Formula & Symmetry & Functional & Result & experiment \\
\hline
In2S3 & R-3m, no. 166 & r2SCAN+rVV10 & volumetric mass density 4.83 g cm⁻³; atomisation energy per atom 3.64 eV per atom & In2S3 (I41/amd): cohesive energy = 3.45 eV per atom (heats of formation); In2S3 (β, I41/amd): density = 4.63 g/cm³ (300 K) \\
InAgSrBaP2H2 & Pmna, no. 53 & r²SCAN & volumetric mass density 5.08 g cm⁻³; energy above the lowest-energy combination of other phases 42 meV per atom; atomisation energy per atom 3.24 eV per atom & - \\
HgS & Pnma, no. 62 & r2SCAN+D4 & volumetric mass density 7.76 g cm⁻³; energy above the lowest-energy combination of other phases 73 meV per atom & HgS (phase not stated): density = 8.1 g/cm³ (given as specific gravity) \\
Cd2OSe & I-42d, no. 122 & r²SCAN & volumetric mass density 6.16 g cm⁻³; energy above the lowest-energy combination of other phases 84 meV per atom; atomisation energy per atom 2.80 eV per atom & - \\